Experiment gives CdSe (F-43m) a band gap of 1.7 eV (sphalerite, 300 K, direct). When zinc-blende CdSe (F-43m) is calculated with GW (G0W0 from PBE), the theoretical minimum vertical band gap is 1.274 eV.